DFT results

We ran r2SCAN+D3(BJ) on C$_{11}$H$_6$ClO$_3$P (#2) (P = 4.5 GPa) (remark: without LO-TO splitting) and found that its highest optical phonon frequency at Γ is 3313 cm⁻¹.
We ran mBEEF on Pd$_3$Mg$_7$ (#229) (using the Pd$_3$In$_7$ cell parameters) (remark: doubtful) and found that its average DOS within approximately ±0.4 eV of the Fermi level is 0.370 states/eV per atom.
When Pb$_3$CdSSe$_3$ (#44) (uniaxial strain ε = -1% along [100]) is calculated with r2SCAN+rVV10, the average volume per atom is 26.7 Å^3/atom.
When TiW$_2$ (#194) is calculated with HSE06, the E$_{form}$ is 0.09 eV/atom.
We ran HSE06+D3 on Ge$_2$S$_3$H$_2$ (#148) (P = 1.5 GPa) and found that its theoretical E$_g$^dir is 3.582 eV.
We ran r2SCAN on Sn6SSeTe4 (Cm) (on the lattice of Zn6SSeTe4) and found that its average DOS within approximately ±0.4 eV of the Fermi level is 0.360 states/eV per atom.
We ran LDA on Li$_3$TaSe$_4$ (#121) and found that its lowest Γ-point phonon frequency excluding acoustic modes (imaginary reported as negative) is 41.40 cm⁻¹.
When VNi2Si (P21/m) (at 5 GPa) is calculated with PET-OMAD-S (machine-learned potential), the average volume per atom is 11.1 Å^3/atom.
When LaAlWO$_6$ (#149) is calculated with PET-OMat-S (machine-learned potential), the average volume per atom is 13.2 Å^3/atom.
When Mn$_5$Pt (#189) (using the Mn$_5$Ni cell parameters) is calculated with optB88-vdW, the average DOS within approximately ±0.2 eV of the Fermi level is 1.190 states/eV per atom.
When Ti$_2$Mo$_5$ (#166) is calculated with r2SCAN, the average volume per atom is 15.7 Å^3/atom.
We ran PBEsol on AgCu$_3$Ga$_3$ (#107) and found that its E$_{form}$ is -0.04 eV/atom.
We ran MACE-MPA-0+D3(BJ) (machine-learned potential) on M'-YTaO4 (P2/c) (+2.4% shear strain between [100] and [010]) and found that its E$_{strained}$ − E$_{unstrained}$ is 1.428 meV/atom and its τ is 1.539 GPa.
When Hf$_4$O (#221) is calculated with HSE06, the theoretical band gap is 0.00 eV.
We ran M06-SX on HfO2 (Pa-3) (on the lattice of PtO2) (remark: doubtful) and found that its directional harmonic mean hole mass ⟨1/m$_h$*⟩⁻¹ is 0.925 mₑ.
We ran r2SCAN on In$_5$AlP$_5$Sb (#156) (uniaxial strain ε = -1% along [1$\bar{1}$00]) and found that its cell parameter a is 4.166 angstrom, its lattice parameter c is 20.72 angstrom, its ρ$_{calc}$ is 4.646 g/cc, its average nearest-neighbour interatomic distance is 2.527 angstrom, its minimum first-shell distance around P is 2.357 angstrom and its maximum distance from P to its first-shell neighbors is 2.573 angstrom.
We ran PBEsol on Sr2HgPBi (P21/m) and found that its theoretical band gap is 0.00 eV.
When body-centered cubic Ag (+3.6% [001] uniaxial strain, lateral dimensions fixed) is calculated with HSE12s, the average DOS within approximately ±0.2 eV of the Fermi level is 0.244 states/eV per atom and the Fermi velocity averaged over the Fermi surface is 16.16 10⁵ m/s.
When GeSe$_2$ (#43) (shear strain of +1.8% between the [100] and [010] directions) is calculated with HSE06, the theoretical E$_g$^dir is 2.609 eV. As measured, unstrained GeSe2 (P21/c) has a band gap of 2.5 eV (crystalline).
We ran PBEsol on FeNiB$_2$ (#38) and found that its ρ$_{calc}$ is 7.240 g/cc, its average nearest-neighbour interatomic distance is 1.952 angstrom, its cell parameter a is 2.990 angstrom, its b-axis length is 2.868 angstrom, its lattice parameter c is 7.283 angstrom and its average of the 7 shortest interatomic distances from the Ni site is 2.124 angstrom.
We ran PET-OMat-S (machine-learned potential) on LiNbO3-type ZnSnO3 (R3c) (-0.75% biaxial strain in the (11-20) plane) and found that its E$_{strained}$ − E$_{unstrained}$ is 1.076 meV/atom and its average in-plane stress (tensile positive) is -2.004 GPa.
When C$_{10}$H$_{10}$Br$_2$N$_2$ (#2) (P = 4 GPa) is calculated with HSE06+D3(BJ), the theoretical band gap is 1.94 eV.
When Ca$_2$RuZnO$_6$ (#87) is calculated with PBEsol, the average DOS within approximately ±0.2 eV of the Fermi level is 0.380 states/eV per atom, the near-E$_F$ spin polarization is 93.99 % and the highest spin moment of any atom is 1.079 μB.
We ran LDA+SOC on an atomically thin sheet of Al$_2$SeS (using the Ga$_2$SeS cell parameters) and found that its valence band maximum below the vacuum level is 6.07 eV.
We ran rSCAN on PbZnTe2 (R3m) (-2% biaxial strain in the (0001) plane) and found that its theoretical band gap is 0.97 eV.
We ran BLYP on TaCo$_2$B$_4$ (#71) and found that its average volume per atom is 8.8 Å^3/atom.
We ran r2SCAN on MnRhCoGe (#216) (uniaxial strain ε = +2% along [111]) and found that its uniaxial stress σ (positive in tension) is 4.945 GPa.
We ran SevenNet-l3i5 (machine-learned potential) on Cd$_3$STe$_2$ (#44) (-1% (001) biaxial strain) and found that its E$_{strained}$ − E$_{unstrained}$ is 0.740 meV/atom and its average in-plane stress (tensile positive) is -0.365 GPa.
We ran WC on MnNi$_5$Al (#123) (remark: not the ground state) and found that its magnetization M is 0.00 μ_B/atom.
We ran r2SCAN on Pt2CoNi9 (P4/mmm) and found that its E$_{form}$ is -0.06 eV/atom.
When TaPd (#129) (uniaxial strain ε = -2% along [100]) is calculated with PBEsol, the average DOS within approximately ±0.2 eV of the Fermi level is 0.568 states/eV per atom, the Fermi velocity averaged over the Fermi surface is 4.367 10⁵ m/s, the E$_{strained}$ − E$_{unstrained}$ is 2.440 meV/atom and the uniaxial stress σ (positive in tension) is -2.175 GPa.
We ran LDA on LaCuSe3 (R-3c) and found that its average DOS within approximately ±0.4 eV of the Fermi level is 0.393 states/eV per atom.